DFT results

When NaMn$_2$Te$_3$ [P$\bar{3}$m1, No. 164] (double counting: fixed, bands: r2scan, kelvin: 600, wavelength: 5000) is calculated with r2SCAN+DMFT at 600 K with no U on the anions and a fixed double counting, the paramagnet's gap in DMFT's optics is 0.0 eV, the reflectance at 5000 nm by DMFT is 72 %, the absorption coefficient at 5000 nm by DMFT is 16.0 per μm, the weight of the conductivity under 0.5 eV by DMFT, as a share of the bands' is 84 %, the solar absorptance of a flat surface by DMFT is 60 % and the daylight transmittance of a metal's 10 nm film by DMFT is 43 %.